K₃Au₅Tl (space group Imma, No. 74), crystal structure from r2SCAN, cell edges a, c, b in order of increasing length / HSE06 / ballistic conductance per area (across the (001) plane): 0.177 ×10¹⁵ S/m² / ballistic conductance per area (across the (100) plane): 0.214 ×10¹⁵ S/m² / ballistic conductance per area (across the (010) plane): 0.152 ×10¹⁵ S/m² / ballistic conductance per area (across the (110) plane): 0.212 ×10¹⁵ S/m² / ballistic conductance per area (across the (101) plane): 0.203 ×10¹⁵ S/m² / ballistic conductance per area (across the (011) plane): 0.171 ×10¹⁵ S/m²
a single Au adatom on Pt(111), unreacted with the surface / PBEsol (remark: the same calculation in r2SCAN+rVV10 missed its lab check) / binding energy against the free atom (positive if bound): 3.22 eV
gas-phase elimination of an atomic hydrogen anion from MoH₂⁻ to leave MoH / ωB97M-V//ωB97X-D3(BJ) (remark: not checked against measurements) / dissociation energy at 0 K: 2.69 eV
Ru(10-10) with subsurface interstitial H, H in its lowest-energy position at 2.15–4.3 Å depth, 1.4 atoms nm⁻² / r2SCAN+rVV10 on rescaled rev-vdW-DF2 geometries (remark: the same calculation in rev-vdW-DF2 missed its lab check on pure metals) / absorption energy (H taken from gaseous ½ H2, negative if exothermic): 0.33 eV / energy relative to H on the surface: 0.98 eV
one Pt atom on suspended single-layer 1H-MoTe₂ with one O substituting for Te on the upper side, transition state for permeation through the layer / r2SCAN+rVV10 / height above the sheet's mid-plane: -2.74 Å / Bader charge of Pt: -0.46 e / Hirshfeld moment of Pt: 0.00 μB / net spin moment: 0 μB / shortest Pt-Te distance: 2.47 Å / deformation energy of the sheet: 0.78 eV
low-density a-InGaZnO₄ (ρ = 5.53 g/cm³), O atom (bonded to 2 Ga and 1 Zn; 2.72 Å from the defect) at an O vacancy (charge 0; the missing O was bonded to 1 In, 2 Ga and 1 Zn; nearest metals Ga at 1.7 Å, Zn at 1.8 Å, In at 2.4 Å, Ga at 2.5 Å and Ga at 3.4 Å) / HSE06 on r2SCAN geometries (remark: such values missed their lab check; a learned potential made the glass) / quadrupole coupling C_Q of ¹⁷O: 6.02 MHz
Cu(111) with an adatom, reaction Cu* + 2 HCl(g) + 2 pyridine(g) → CuCl2(py)2(g) + H2(g) (py = pyridine) at the added Cu atom (originally bonded to 3 Cu), 1.37 nm² cell / RPBE//r2SCAN+rVV10 (remark: not checked against measurements) / overall reaction energy per atom removed: -0.95 eV
clean (001) face of HfO₂ in the monoclinic phase, reacted H2O (split into OH (on Hf) and H (on O)), coverage 0.95 × 10¹⁴ cm⁻² / r2SCAN on r2SCAN+rVV10 geometries (remark: the surface is metastable, as it has a lower form; other products may be lower) / shift of the vacuum level by the adsorbate (relative to the adsorbate-free surface): -0.36 eV
GaN(10-10), with one F on each top Ga and one H on each top N, surface N atom (bonded to 4 Ga; 2.5 Å below the surface's top heavy atom; one of 6 alike) / r2SCAN+rVV10 / shortest bond length N-Ga: 1.93 Å / longest bond length N-Ga: 1.94 Å
amorphous InGaZnO_x (In/Ga/Zn molar ratio 1/1/4), O atom (bonded to 2 In, 1 Ga and 1 Zn; 3.92 Å from the defect) at an O vacancy holding one H (charge -1; as H on metal; the missing O was bonded to 1 Ga and 2 Zn; nearest metals Ga at 1.9 Å, Zn at 2.0 Å, Zn at 2.5 Å, Zn at 3.5 Å and Zn at 3.6 Å) / r2SCAN (remark: such values missed their lab check; a learned potential made the glass; metals trap two of the electrons, and in HSE06 such forms are almost never as stable as charge +1; includes a lasting rearrangement of the glass) / quadrupole coupling C_Q of ¹⁷O: 3.24 MHz / field-gradient asymmetry η: 0.55
LiNbO3-type lithium metatantalate, C_Li / HSE06 (remark: this charge state isn't settled) / distance from the C atom to its nearest neighbour, O (charge +3): 1.29 Å / displacement of the C atom from the lattice site (charge +3): 0.61 Å / distance from the C atom to its nearest neighbour, O (charge +1): 1.16 Å / displacement of the C atom from the lattice site (charge +1): 0.57 Å
LaPd₂Ga₂ (space group P4/nmm, No. 129), r2SCAN lattice parameters and atomic positions / LAK (remark: a lower, magnetic state may exist) / mean Fermi velocity: 5.24 ×10⁵ m/s
a-InGaO (In:Ga = 1:5), O atom (bonded to 3 Ga at 1.86 to 2.18 Å), quenched, defect-free, sample ID 2 / r2SCAN (remark: such values missed their lab check; a learned potential made the glass) / quadrupole coupling C_Q of ¹⁷O: 4.86 MHz / field-gradient asymmetry η: 0.72
amorphous Ta₂O₅ with one added In atom, q = +1, EF = Eg/2 above the VBM, average of the lowest-energy sites of all cells / r2SCAN (remark: not checked against measurements; a learned potential made the glass) / solution energy (against bulk In): -0.52 eV / solution energy (against a free In atom): -2.92 eV
Pb2ZrTiO6 (space group R3m), S on O's site, on the 9b site with 1 Ti + 1 Zr neighbours at a mean 2.05 Å, with the pure elements as reservoirs / rev-vdW-DF2 with HSE06 band edges (remark: not checked against measurements) / formation energy with Fermi level in mid gap: 3.40 eV / most stable charge with Fermi level in mid gap: 0.00 e
hydroxylated m-ZrO₂(-111) with 4.5 × 10¹⁴ bridging OH/cm², tetrakis(dimethylamido)hafnium adsorbed on a full inhibitor layer of butanal (bound by butanal + H* → C4H9O*; 3.0 per nm²), cell footprint 1.33 nm² / optB88-vdW//r2SCAN+rVV10 (remark: not checked against measurements) / molecular adsorption energy (negative if bound): -1.04 eV
HBr on the clean wurtzite ZnO(10-10) surface, molecular adsorption, coverage 0.75 nm⁻² / ωB97M-V//r2SCAN+rVV10 (remark: not checked against measurements; at best metastable, as a reacted form is lower in r2SCAN+rVV10) / adsorption energy (negative if bound): -0.59 eV
Ru(EtCp)2 adsorbed on bare AlN(10-10), coverage 0.59 per nm², intact / RPBE-D3//r2SCAN+rVV10 (remark: not checked against measurements; partly dissociated, with a bond stretched by over 18%) / adsorption energy (negative if bound): -1.54 eV
CF₃ on H-terminated Si₀.₅Ge₀.₅(100)-(2×1), with one H per dimer atom, coverage 0.82 per nm², reacted: CHF3 (with H from the surface, unbound) / r2SCAN+rVV10 (remark: not checked against measurements; one random arrangement of the alloy; other products may be lower) / reactive adsorption energy from the gas (negative if exothermic): -1.65 eV
reactant complex of the gas-phase abstraction Ir(MeCp)(cod) + CH3 → Ir(cyclo[CH2CH2CHCHCH2CHCHCH])(MeCp) + CH4, doublet; cod: 1,5-cyclooctadiene / ωB97M-V//ωB97X-D3(BJ) (remark: not checked against measurements) / enthalpy at 298 K relative to the separated reactants: -7.5 kJ/mol
TiSi (space group Pnma), free-standing 0.54 nm thick (010) film, 3 atomic layers, 300 K, current along [100] / r2SCAN (remark: not checked against measurements) / ballistic conductance per width (Fermi level shifted by -0.2 eV): 2.88 G₀/nm / ballistic conductance per width (Fermi level shifted by -0.1 eV): 1.49 G₀/nm / ballistic conductance per width (Fermi level shifted by +0.1 eV): 1.73 G₀/nm / ballistic conductance per width (Fermi level shifted by +0.2 eV): 2.05 G₀/nm
methyl-terminated amorphous SiO₂ with residual OH (2.8 Si-CH₃ and 1.4 OH per nm²), a model of SiOCH, reaction O-H* + Ru(tmm)(CO)3 → O-Ru(CO)3(tmm·H)* (Ru(tmm)(CO)3 = tricarbonyl(trimethylenemethane)ruthenium) at a full inhibitor layer of butyltrihydroxysilane (bound by Si(nBu)(OH)3 → SiC4H11O3* + H*; 2.8 per nm²), cell footprint 1.45 nm² / rev-vdW-DF2//r2SCAN+rVV10 (remark: not checked against measurements; from a constrained structure, not a true saddle; one patch of a glass that a learned potential made; the slab may have a lower form; the true top may be higher) / transition-state energy (relative to the separated reactants): 1.82 eV / activation barrier (from the adsorbed state): 2.36 eV / shift of the transition-state energy by the inhibitor (inhibited less uninhibited surface, each at its best site): 1.35 eV
H-free amorphous silicon oxycarbide with 9 at.% C (Si₄₂C₁₀O₆₄ model), reaction Si-O + H2 → Si-H + H-O of one molecule with one Si-O bond, single site chosen for a low-energy transition state: bond length 1.7 Å, Si under attack with 3 O and 1 C neighbors, departing O with 2 Si neighbors and a bond angle of 125° / transition-state theory on r2SCAN+rVV10 (remark: not checked against measurements; the glass is a bond-switching model; no tunnelling or back reaction) / log10 of the prefactor in s⁻¹ (including the zero-point term, 900 °C): 9.0
gas-phase dissociative electron attachment e⁻ + B(vinyl)Cl2 → B(vinyl)Cl⁻ + Cl / CCSD(T)//ωB97X-D3(BJ) (remark: not checked against measurements; a ground state's spin is unsure) / thermochemical threshold energy at 0 K: 4.38 eV
α-trisilicon tetranitride, Hᵢ / r2SCAN / Bader charge of the H atom (defect charge +1): 0.41 e / Bader charge of the H atom (defect charge -1): -0.79 e
isolated Ti atom on free-standing monolayer 1H-MoS₂ with one Re-for-Mo substitution, transition state for permeation through the layer / r2SCAN+rVV10 / shortest Ti-Mo distance: 2.87 Å / deformation energy of the sheet: 6.78 eV
aqueous-phase rupture of the Si–O linkage in Si(OSiH₃)F₂-OSiH₃, a cluster mimicking SiO₂, by OH⁻ in the presence of N(CH₃)₄⁺, 3 extra explicit H2O, [preassociated etchant] = 1 M, associative mechanism / PBE0-D3(BJ)/SMD//B3LYP-D4 (remark: this method missed its lab check) / Gibbs energy of the reactant complex relative to the separated reactants (25 °C): 28.7 kJ/mol / Gibbs energy of the first transition state relative to the separated reactants (Si-O forms and H transfer, 25 °C): 38.6 kJ/mol / Gibbs energy of the intermediate relative to the separated reactants (adduct, 25 °C): -49.3 kJ/mol / Gibbs energy of the second transition state relative to the separated reactants (Si-O breaks, 25 °C): 8.8 kJ/mol / Gibbs energy of the product complex relative to the separated reactants (25 °C): -43.9 kJ/mol
shorted PbTiO₃-based FeCAP (P4mm phase, (001) orientation) with Pt(001) electrodes, 25 cation planes thick, ending in TiO2, fcc Pt strained to fit the film, abrupt single-domain model, planes counted from the interface that the polarization points away from / r2SCAN+rVV10 (remark: not checked against measurements) / mean cation Bader charge in cation plane 19: 2.29 e / mean cation Bader charge in cation plane 20: 1.43 e / mean cation Bader charge in cation plane 21: 2.29 e / mean cation Bader charge in cation plane 22: 1.43 e / mean cation Bader charge in cation plane 23: 2.29 e / mean cation Bader charge in cation plane 24: 1.43 e
gaseous chlorosilane (SiH3Cl), Cl atom (bonded to Si), gas phase, single molecule / PBEsol ΔSCF on r2SCAN+rVV10 geometries / core-level Cl 2p3/2 binding energy (from the vacuum level, calibrated to one measured line): 206.28 eV / core-level Cl 2p3/2 binding-energy shift (relative to Cl bonded to H in gaseous HCl): -1.11 eV
β-ZrF4(-111), reaction Zr* + F* + HI(g) → ZrI* + HF(g) at a top Zr atom (originally bonded to 6 F), 1.80 nm² cell / RPBE//r2SCAN+rVV10 (remark: not checked against measurements) / reaction energy of the ligand's uptake: 0.52 eV
bixbyite indium sesquioxide (space group Ia-3, No. 206) / HSE06 / distance from O to In (the nearest In): 2.13 Å / stretching force constant between O and In (the nearest In): 5.9 eV/Å² / distance from O to In (the 2nd nearest In): 2.18 Å / stretching force constant between O and In (the 2nd nearest In): 4.2 eV/Å² / distance from O to In (the 3rd nearest In): 2.21 Å / stretching force constant between O and In (the 3rd nearest In): 3.4 eV/Å²
V_O + 2 F near the a-HfO₂/a-In₃GaZn₂O₈ interface, at a depth of 2.9 Å in amorphous In₃GaZn₂O₈ from interface 1 / HISS (remark: one site in one model; shallow levels aren't counted) / stable charge across the gap of amorphous In3GaZn2O8: 0.00 e